transfer of the cyclo-CH2CH2CHCHCH2CHCHCH ligand from the Pt adatom of Pt(cyclo-CH2CH2CHCHCH2CHCHCH)* to the Pt(111) surface was studied in rev-vdW-DF2 (remark: this method puts whole depositions too far uphill), where its Δ_rE for separately adsorbed species equals 0.52 eV.

Within HSE06-D3(BJ)//r2SCAN+rVV10, the reaction GaCl3(g) + NH2* → NH(GaCl2)* + HCl(g) (exchange with a surface group; the two bonds swap partners) at a surface Ga atom on otherwise clean GaN(10-10) (a neighbouring N bears H, 1.32 nm² cell) (remark: not checked against measurements; other bonds change too) is found to have an overall reaction energy, from separated reactants to separated products of -1.13 eV.

the reaction SiH2Br2* → SiH2Br* + Br* on Mo/Si-terminated tetragonal MoSi2(110) was studied in RPBE//rev-vdW-DF2 (remark: not checked against measurements), where its Δ_rE for separately adsorbed species equals -0.29 eV.

Within HSE06-D3(BJ)//r2SCAN+rVV10, the reaction GaCl(g) + NH2* → NH(GaHCl)* (insertion in a surface bond) at a surface In atom on H-terminated InN(0001) apart from the reaction site (θ_H = 0.75 ML, neighbouring In site occupied by H, cell area 1.30 nm²) (remark: not checked against measurements; other bonds change too; the surface rearranged as it relaxed) is found to have a reaction energy ΔE, separated reactants → product of -1.23 eV.

The reaction Si-O + H2 → Si-H + H-O of one molecule with one Si-O bond in glassy SiO2 of low density (scission of a representative 1.62 Å bond, with 4 O around the attacked silicon and 2 Si subtending 129° at the leaving oxygen) was studied in r2SCAN+rVV10 (remark: this method missed its lab check on reaction energies; the glass is a bond-switching model), where its reaction energy ΔE referenced to the isolated molecule and the bare glass, negative if favorable equals 1.62 eV.

dissociation of adsorbed H2 into 2 adsorbed H on Ru(0001) precovered with 1.9 hexafluoroacetylacetonate per nm² (1.59 nm² cell, hfac: hexafluoroacetylacetonate) was studied in RPBE//rev-vdW-DF2 (remark: not checked against measurements), where its Δ_rE for separately adsorbed species equals -0.92 eV.

The reaction Zn-O + HBr → Zn-Br + H-O of one molecule with one Zn-O bond in non-crystalline InGaZnO4 (minimum from a search over such bonds) was studied in r2SCAN on r2SCAN+rVV10 geometries (remark: the same calculation in r2SCAN+rVV10 missed its lab check on reaction energies; a learned potential made the glass; the search is unsure in glasses with a metal; the attacked bond doesn't fully break), where its reaction energy ΔE referenced to the isolated molecule and the bare glass, negative if favorable equals -0.49 eV.

Within RPBE//rev-vdW-DF2, the reaction Al(N(CH3)2)3* → Al(N(CH3)2)2* + N(CH3)2* on Al-terminated Ni2Al3(10-11) (remark: this method puts whole depositions too far uphill) is found to have a Δ_rE for separately adsorbed species of -0.21 eV.

Within r2SCAN+rVV10//rev-vdW-DF2, the reaction Ir(EtCp)(cod)* + O* → Ir(cod)* + cyclo[C(CH2CH3)(O)CHCHCHCH]* on Ir(211) (cod: 1,5-cyclooctadiene) (remark: this method puts whole depositions too far uphill; an adsorbate's ring lies on the surface, and has nearly left its metal) is found to have a Δ_rE for separately adsorbed species of -0.71 eV.

Within RPBE//rev-vdW-DF2, loss of one Br atom from adsorbed SiBrCH3 to the surface, forming SiCH3* and Br*, on Si-terminated Mo5Si3(110) (remark: not checked against measurements) is found to have a Δ_rE for separately adsorbed species of -0.41 eV.

Within RPBE//rev-vdW-DF2, the reaction CHCHO* → C2H2* + O* on Rh(100) (remark: not checked against measurements) is found to have a Δ_rE for separately adsorbed species of -0.28 eV.

The reaction Te-O + H2O → Te-OH + H-O of one molecule with one Te-O bond in non-crystalline TeO2 (3 typical bonds, averaged) was studied in r2SCAN on r2SCAN+rVV10 geometries (remark: the same calculation in r2SCAN+rVV10 missed its lab check on reaction energies; a learned potential made the glass; many such bonds gave no path; at some sites the attacked bond doesn't fully break), where its reaction energy ΔE referenced to the isolated molecule and the bare glass, negative if favorable equals 0.39 eV.

Hf(NH2)F4(a) → HfF4(a) + NH2(a), HfN(100), Hf/N termination was studied in rev-vdW-DF2 (remark: this method puts whole depositions too far uphill), where its Δ_rE for separately adsorbed species equals 1.06 eV.

CH3CH(CH)N(a) → CH3C(CH)N(a) + H(a) on CoSi2(110)-Co/Si was studied in rev-vdW-DF2 (remark: not checked against measurements), where its Δ_rE for separately adsorbed species equals -0.01 eV.

The reaction Si-O + HBr → Si-Br + H-O of one molecule with one Si-O bond in non-crystalline Hf2Si2O5N2 (for one 1.68 Å bond taken as typical, between an attacked Si with 2 O and 2 N nearest neighbours and a leaving O with 1 Si and 2 Hf at 92° and 127° to the bond) was studied in rev-vdW-DF2 on r2SCAN+rVV10 geometries (remark: the same calculation in r2SCAN+rVV10 missed its lab check on reaction energies; a learned potential made the glass; other bonds change too; the search is unsure in glasses with a metal; the molecule falls apart with no barrier; the attacked bond doesn't fully break), where its reaction energy ΔE referenced to the isolated molecule and the bare glass, negative if favorable equals 1.00 eV.

Within RPBE//rev-vdW-DF2, the reaction CN* → C* + N* on Al/Co-terminated CoAl(110) precovered with 6.6 Al(CH3) per nm² (0.91 nm² cell) (remark: not checked against measurements; the program warned about an electronic state) is found to have a Δ_rE for separately adsorbed species of 0.89 eV.

The etch step (*Si)SiH3 + *Ge-H → *Si-*Ge + SiH4(g) (SiH4 leaving, with a neighbour's H; once the site has reacted with 2 H2) on Si0.5Ge0.5(100)-(2×1):H (one H per dimer atom) (reactant geometry at the Si center: r(Si-H) = 1.48, 1.49, 1.49 Å, r(Si-Si) = 2.35 Å, the 2.35 Å bond dissociates, in-plane cell area 1.22 nm²) was studied in rev-vdW-DF2//r2SCAN+rVV10 (remark: not checked against measurements; may include the relief of strain in an etched pit; one random arrangement of the alloy), where its reaction energy to the adsorbed products, before desorption equals 1.69 eV.

the splitting of surface-bound SiHN(CH2CH(CH3)(O))(CH3)2 into surface-bound SiN(CH2CH(CH3)(O))(CH3)2 and one hydrogen adatom on the (111) face of nickel was studied in RPBE//rev-vdW-DF2 (remark: not checked against measurements), where its Δ_rE for separately adsorbed species equals -0.15 eV.

Within HSE06-D3(BJ)//r2SCAN+rVV10, the reaction Zn(C2H5)2(g) + NH2* → NH(ZnC2H5)* + C2H6(g) (exchange with a surface group; the two bonds swap partners) at a surface Al atom on AlN(10-10) slab, otherwise clean (H* on a neighboring N, 1.23 nm² periodic cell) (remark: not checked against measurements) is found to have an energy of the separated products relative to the separated reactants of -1.92 eV, an energy of the adsorbed products relative to the separated reactants, prior to desorption of -2.47 eV and a gaseous product desorption energy of 0.55 eV.

Within rev-vdW-DF2, the surface reaction HCOOH_ads → HCO_ads + OH_ads on Mo(321) with an I precoverage of 5.4 × 10¹⁴ atoms/cm² (1.11 nm² of surface per periodic cell) (remark: not checked against measurements; the layer rearranges into a higher form than its reference, and a lower one may exist) is found to have a Δ_rE for separately adsorbed species of -1.54 eV.

The etch step *Zn + *OH + HF(g) + HF(g) → *Zn-F + HF(g) + H2O(g) (HF turning OH into H2O, with a second HF as the proton's relay) on ZnO(0001) (wurtzite), hydroxylated with 5.6 bridging OH/nm² (computational cell spanning 1.08 nm² in the surface plane) was studied in rev-vdW-DF2//r2SCAN+rVV10 (remark: not checked against measurements; the polar slab has an unscreened field; the product is barely a minimum), where its ΔE (separated reactants → adsorbed products) equals -2.28 eV and its ΔE_des for removal of both gas-phase products equals 1.91 eV.

The reaction SiH2* → SiH* + H* (further dissociation; following SiH4 → SiH3* + H* and then SiH3* → SiH2* + H*; the grafted Si is bonded to three Co of the surface) on unpassivated Co(0001) surface (cell cross-section 0.84 nm² parallel to the surface) was studied in RPBE//r2SCAN+rVV10 (remark: not checked against measurements), where its energy change of the reaction equals -0.17 eV.

Within RPBE//rev-vdW-DF2, the formation of Mo(NH3)P* and PF3* from Mo(NH3)P(PF3)* on the Mo/N-terminated (001) facet of β-phase Mo2N (remark: this method puts whole depositions too far uphill) is found to have a Δ_rE for separately adsorbed species of 0.05 eV.

Within optB88-vdW//rev-vdW-DF2, Al(CH3)BrCl* → Al(CH3)Cl* + Br* over the clean Al-terminated D023-ZrAl3(110) surface (remark: this method puts whole depositions too far uphill) is found to have a Δ_rE for separately adsorbed species of -0.03 eV.